Simulation summary

[PBEsol on r²SCAN geometries] V substituting for Cu in amorphous Cu50Ta50, site-averaged (remark: the same calculation in r2SCAN missed its lab check; a learned potential made the glass; only 1 site gave a value; sites were chosen for an easy hop of the host's atom): activation energy of the vacancy hop relative to that of Cu itself (difference in barriers minus vacancy binding) = 0.04 eV